crystal & symmetry & functional & E_form [eV/atom] \\
\hline
CuCdAlTe3 & C2221 & r2SCAN+rVV10 & -0.4 \\